Computed values

Co8Fe (I4/mmm) | r2SCAN | shear modulus: 82 GPa | E-modulus: 216 GPa